Simulation summary

RPBE on rescaled r²SCAN geometries run on cobalt disilicide in #225, free-standing (111) slab, 3.07 nm thick,, 30-atomic-layer slab, both surfaces Si-terminated, unrelaxed spacing of 0.77 Å to the subsurface Co layer, ordered H adlayer (8.2 atoms/nm²) on the top surface, T = 300 K, transport along [1-21] (remark: not checked against measurements) finished: ballistic conductance per unit width = 27.3 G₀/nm, ballistic conductance per unit cross-sectional area = 0.681 ×10¹⁵ S/m², per-area ballistic conductance ratio (G/A)/(G/A)_bulk = 0.853, conductivity ratio σ/σ_bulk assuming equal, constant relaxation times = 0.709, G_bal/G_bal,clean along the same crystal direction = 0.922
HSE06//r²SCAN+rVV10 run on initially unpassivated GaAs(110) with chlorine adsorbed to an areal density of 13.3 atoms/nm², removal of one surface atom as GaCl3(g), 1.35 nm² slab cell (remark: not checked against measurements; a rebuilt layer, which a real surface needn't reach; an upper bound) finished: removal energy at the easiest site found, with any ligands taken from the surface = 0.36 eV
scalar-relativistic r²SCAN run on an isolated pair of neutral Sn and Lu atoms, lowest electronic state found, classical scattering by the repulsive part of the potential, Lu striking Sn at rest, by laboratory energy (remark: not checked against measurements) finished: nuclear stopping cross section per target atom at a projectile energy of 247 eV = 655 eV Å², nuclear stopping cross section per target atom at a projectile energy of 742 eV = 1250 eV Å², nuclear stopping cross section per target atom at a projectile energy of 2474 eV = 2390 eV Å², nuclear stopping cross section per target atom at a projectile energy of 7422 eV = 4050 eV Å²
TASK on r²SCAN geometries run on InAs (F-43m) at a substitutional B doping level of 5.6×10²⁰ cm⁻³ (In-site dopant fraction x = 3.12%), ordered neutral dopants, r2SCAN+rVV10 lattice parameters of the pristine host, spin-orbit coupling neglected (remark: not checked against measurements) finished: host-band free-carrier count per dopant = 0.00
scalar-relativistic LDA run on isolated system of one neutral argon atom and one neutral lanthanum atom, lowest state identified, atoms colliding head-on, vs. initial relative kinetic energy (remark: not checked against measurements) finished: internuclear separation at closest approach for E = 1 eV = 2.332 Å, internuclear separation at closest approach for E = 3 eV = 2.087 Å, internuclear separation at closest approach for E = 10 eV = 1.775 Å, internuclear separation at closest approach for E = 30 eV = 1.473 Å, internuclear separation at closest approach for E = 100 eV = 1.145 Å, internuclear separation at closest approach for E = 300 eV = 0.858 Å
rev-vdW-DF2//r²SCAN+rVV10 run on NiAl(110) bearing 1.1 Cl per nm² on the terrace, etch step *NiCl + *Cl → NiCl2(g) (the Ni is an adatom, and takes Cl from the terrace), 0.92 nm² slab cell (remark: not checked against measurements; the saddle may be that of another motion) finished: Ea = 0.10 eV
transition-state theory on r²SCAN+rVV10 run on clean TiN(100), reaction HfCp(NMe2)3 → C11H22HfN3* + H* (by C-H scission, with the H going to the surface's N; HfCp(NMe2)3 = (cyclopentadienyl)tris(dimethylamido)hafnium), A = 1.16 nm², P = 10 Pa (remark: this method missed its lab check on sticking probabilities; crowded by its periodic images; with estimated vibrations) finished: log10 of the prefactor of the reaction from the adsorbed state in s⁻¹ at 250 °C = 12.7, log10 of the forward rate constant from the adsorbed state (s⁻¹) at 250 °C = 1.6
LAK on r²SCAN geometries run on low-density amorphous InGaZnO4 (4.75 g/cm³), Ga atom (bonded to 4 O; 3.66 Å from the defect) at an O vacancy holding one H (charge +1; as H on metal; the missing O was bonded to 1 In, 1 Ga and 2 Zn; nearest metals Zn at 1.7 Å, Zn at 1.9 Å, Ga at 2.2 Å, In at 2.5 Å and Zn at 3.1 Å) (remark: such values missed their lab check; a learned potential made the glass; the sign means little, as η is near 1) finished: NQCC C_Q for Ga-71 = -28.0 MHz
ωB97X-D3(BJ) run on intermediate in the gas-phase exchange of ligands between AlF3 and Al(CH3)2Cl to give AlClF2 and Al(CH3)2F, total spin 0, having both the existing and the new bonds finished: S − ΣS(free reactants) at 298 K, 1 bar = -171.3 J/(mol K), overall charge on the first reactant's atoms by Hirshfeld (stockholder) partitioning = -0.15 e
rev-vdW-DF2 run on 5-layer WS2 with AbA BcB CaC AbA BcB stacking, stacking notation starts at the bottom, capitals mark anions (remark: not checked against measurements) finished: vacuum-aligned VBM (upper-side vacuum) = -5.454 eV, EC − E_vac,top = -4.418 eV
rev-vdW-DF2//r²SCAN+rVV10 run on amorphous Al2O3 with 7.2 OH per nm², reaction C5H9O2* + H* → tBuCOOH at a full inhibitor layer of pivalic acid (bound by tBuCOOH + OH* → C5H9O2* + H2O; 3.6 per nm²), 1.11 nm² cell (remark: r2SCAN+rVV10 missed its lab check on layers' densities and losses; one patch of a glass that a learned potential made; the slab has a lower form) finished: Ea = 0.87 eV, ΔE_rxn to the adsorbed products = 0.42 eV, energy of reaction to the separated products = 1.41 eV, E_des of the gaseous product = 0.99 eV
transition-state theory on r²SCAN+rVV10 run on a-SiOCN containing 11 at.% H (Si40O40N18C10H14 cell), reaction Si-O + H2 → Si-H + H-O of one molecule with one Si-O bond, at one 1.68 Å bond picked for a low transition state, with the attacked Si bonded to 2 O, 1 N and 1 C, and the leaving O to 2 Si at an angle of 153° to the bond (remark: not checked against measurements; the glass is a bond-switching model; no tunnelling or back reaction) finished: log10 of the frequency factor in s⁻¹ at 900 °C, zero-point term included = 10.9
DFT-HSE06 run on zinc-blende InSb in F-43m, interstitial B (remark: a lower state may be missing; this method missed its lab check) finished: max. stable charge state q = 1 e, lowest charge state that is stable = 0.00 e
DFT-HSE06 run on vacant Si site near the SiO2/4H-SiC interface, SiO2 on both polar faces, depth 5.8 Å in 4H-SiC from interface 1, Si-face (0001) 4H-SiC/SiO2, 4-fold C-coordinated site (remark: one site in one model; a metastable level; this method missed its lab check) finished: (-1/-2) charge transition level above the VBM of 4H-SiC = 2.33 eV, ε(-1/-2) relative to the conduction band minimum of 4H-SiC, measured downward = 0.81 eV, (-1/-2) charge transition level above the VBM of amorphous SiO2 = 4.42 eV, E_CBM(a-SiO2) − ε(-1/-2) = 3.06 eV
PBE0-D3(BJ)//ωB97X-D3(BJ) run on the gas-phase ion-pair formation e⁻ + Sb(CF3)Cl2 → SbCl2⁺ + CF3⁻ + e⁻ (remark: not checked against measurements) finished: thermodynamic threshold (T = 0 K) = 8.97 eV
rev-vdW-DF2 run on (2 1 0)-oriented ruthenium monosilicide surface in #221, outer planes as cut: Ru/Si/Ru/Si at depths of 0.0/0.7/1.3/2.0 Å (remark: not checked against measurements) finished: electron work function = 4.57 eV
DFT-r2SCAN run on regular Al-O bond near the interface of Al2O3 on Al0.25Ga0.75N(0001), 1.6 Å into the amorphous Al2O3 from interface 1, the Ga face, (0001), of Al0.25Ga0.75N against Al2O3, total charge 0, reaction: Al-O + H2 → Al-H + H-O (remark: one path at one site in one model; not checked against measurements) finished: energy of the reaction-path starting point relative to the neutral site and H2 at infinite separation = 1.75 eV, apparent activation energy relative to the separated neutral site and gas-phase H2 = 2.13 eV
LAK + Boltzmann transport with a constant mean free path run on Chevrel-type CdMo6Se8, r2SCAN lattice parameters and atomic positions (remark: the same calculation in r2SCAN missed its lab check) finished: low-field Hall coefficient R0 for H ∥ a at T = 295 K = 7.61 ×10⁻¹⁰ m³/C, ordinary Hall resistivity per unit field ρH/B at 295 K for weak B along c (negative for electron-like conduction) = 6.84 ×10⁻¹⁰ m³/C, ordinary ⟨RH⟩ (295 K, B → 0, orientation average) = 7.35 ×10⁻¹⁰ m³/C
transition-state theory with Eckart tunneling on PBE0-D3(BJ)//ωB97X-D3(BJ) run on gas-phase protolysis NiCp2 + N2H4 → Ni(NH2NH)Cp + CpH (remark: the same calculation in ωB97M-V missed its lab check on rates; needs a change of spin, so may be far slower) finished: log10 of the high-pressure rate constant k∞ (cm³ molecule⁻¹ s⁻¹) on the triplet potential energy surface at T = 100 °C = -30.7, log10 of the high-pressure rate constant k∞ (cm³ molecule⁻¹ s⁻¹) on the triplet potential energy surface at T = 200 °C = -27.1, log10 of the high-pressure rate constant k∞ (cm³ molecule⁻¹ s⁻¹) on the triplet potential energy surface at T = 300 °C = -24.6, log10 of the high-pressure rate constant k∞ (cm³ molecule⁻¹ s⁻¹) on the triplet potential energy surface at T = 400 °C = -22.9
HSE06-D3(BJ)//r²SCAN+rVV10 run on amorphous AlF3, reaction Al* + 3 F* + 2 SiH4(g) → Al vacancy + AlH2F(g) + 2 SiH3F(g) at a top Al atom (originally bonded to 5 F), 1.39 nm² slab cell (remark: r2SCAN+rVV10 missed its lab check on which materials etch; one site of one small amorphous model) finished: net reaction energy per atom removed = 5.04 eV
PBE0-D3(BJ)/SMD//B3LYP-D4 run on aqueous-phase reaction of HF with the borosilicate glass cluster model Si(OH)3-OB(OH)3⁻ that breaks the Si–O bond, explicit solvation by 3 further H2O, 1 mol dm⁻³ etchant, by an associative mechanism (remark: this method missed its lab check) finished: Gibbs energy change ΔG for forming the prereaction complex from the separated reactants at 25 °C = -4.6 kJ mol⁻¹, Gibbs free energy of the first transition state (Si-F bond formation and H transfer) relative to the separated reactants at 25 °C = 59.1 kJ mol⁻¹, G(adduct intermediate) − G(separated reactants) at 25 °C = 14.1 kJ mol⁻¹, Gibbs free energy of TS2 (Si–O bond cleavage) relative to the separated reactants at 25 °C = 18.2 kJ mol⁻¹, Gibbs free energy change from the separated reactants to the product complex at 25 °C = -14.7 kJ mol⁻¹
rev-vdW-DF2 run on Al(CH3)3Br* + TaBr4* → Al(CH3)2Br* + Ta(CH3)Br4* on Al3Ta(110) (Al termination) (remark: this method missed its lab check; only an estimate, as no saddle converged; further bonds break past the saddle) finished: reaction barrier referenced to the separately adsorbed reactants = 1.74 eV
rev-vdW-DF2 run on CHCHC* → CCHC* + H* on Rh(111) (remark: not checked against measurements) finished: surface reaction energy ΔE, each adsorbate in its own cell = 0.23 eV
RPBE//rev-vdW-DF2 run on CH3CH* → CH3* + CH* on Si-terminated Mo3Si(110) finished: forward activation barrier from the adsorbed reactant = 1.44 eV
HSE06 on r²SCAN geometries run on amorphous In-Zn oxide (In:Zn = 1:5), O atom (bonded to 4 Zn at 1.93 to 2.01 Å), defect-free, quenched sample 1 (remark: such values missed their lab check; a learned potential made the glass) finished: ¹⁷O QCC (C_Q) = -1.66 MHz
DFT-r2SCAN run on amorphous In-Zn oxide (In:Zn = 2:1), O atom (bonded to 3 In and 1 Zn; 2.68 Å from the defect) at an O vacancy holding one H (charge -1; as H on metal; the missing O was bonded to 3 In and 1 Zn; nearest metals In at 1.8 Å, In at 2.0 Å, Zn at 2.1 Å, In at 3.2 Å and In at 3.4 Å) (remark: such values missed their lab check; a learned potential made the glass; it may ionize in a larger cell; metals trap two of the electrons, and in HSE06 such forms are almost never as stable as charge +1; includes a lasting rearrangement of the glass) finished: ¹⁷O QCC (C_Q) = -1.34 MHz, ηQ = 0.67
scalar-relativistic r²SCAN run on isolated system of one neutral hydrogen atom and one neutral cobalt atom, lowest-energy state found, ratio of the interatomic potential to the unscreened nuclear repulsion (remark: not checked against measurements; r2SCAN's free Co atom has a configuration that isn't the lowest in CCSD(T)) finished: screening function at an interatomic distance of 0.8 Å = 0.0193, screening function at an interatomic distance of 0.9 Å = 0.0103, screening function at an interatomic distance of 1 Å = 0.00342, screening function at an interatomic distance of 1.1 Å = -0.00166, screening function at an interatomic distance of 1.2 Å = -0.00532
r²SCAN+rVV10 run on α-cristobalite SiO2(101) at a coverage of 4.9 NH2 nm⁻², band of the antisymmetric N-H stretch of NH2 bonded to Si (4 modes per cell) at the reacting site after the step N-H* + HfCl4 → N-HfCl3* + HCl, 1.6 nm² per periodic cell (remark: such values missed their lab check in r2SCAN+rVV10; one of several forms of this termination; the product may have lower forms) finished: harmonic vibrational frequency of the band's lowest mode = 3558 cm-1, max. harmonic freq. in the band = 3593 cm-1
CCSD(T)//PBE0-D3(BJ) run on the gas-phase reaction Mo(CO)6 → Mo(CO)5 + CO finished: bond-breaking enthalpy at 298 K = 159.4 kJ mol⁻¹
scalar-relativistic r²SCAN run on isolated system of one neutral silicon atom and one neutral argon atom, in the lowest electronic state located finished: splitting between the two lowest-energy electron configurations found (R = 0.8 Å) = 0.10 eV, splitting between the two lowest-energy electron configurations found (R = 0.9 Å) = 0.28 eV, splitting between the two lowest-energy electron configurations found (R = 2.6 Å) = 0.88 eV, splitting between the two lowest-energy electron configurations found (R = 2.8 Å) = 0.57 eV
transition-state theory on HSE06-D3(BJ)//r²SCAN+rVV10 run on Si0.5Ge0.5(100)-(2×1) slab with one H adsorbed on each atom of the surface dimers, reaction Ge-H* + HfCl4 → Ge-Cl* + HfHCl3, A = 1.22 nm², P = 10 Pa (remark: r2SCAN+rVV10 missed its lab check on sticking probabilities; one random arrangement of the alloy; with estimated vibrations) finished: log10 of the net rate per site in s⁻¹ at 150 °C, ignoring competing reactions = -9.5, log10 of the net rate per site in s⁻¹ at 250 °C, ignoring competing reactions = -6.8, log10 of the net rate per site in s⁻¹ at 350 °C, ignoring competing reactions = -5.1, log10 of the net rate per site in s⁻¹ at 450 °C, ignoring competing reactions = -4.1
LAK on r²SCAN geometries run on amorphous ternary oxide containing indium and zinc in a mole ratio of 1 to 2, O atom (bonded to 1 In and 2 Zn; to 1 In and 3 Zn without the defect; 3.76 Å from the defect) at interstitial H (charge -1; as H on metal; nearest metals Zn at 1.6 Å, Zn at 1.8 Å, Zn at 2.3 Å, Zn at 3.1 Å and In at 3.3 Å) (remark: such values missed their lab check; a learned potential made the glass; usually not the lowest form at this charge; includes a lasting rearrangement of the glass) finished: ¹⁷O QCC (C_Q) = 5.15 MHz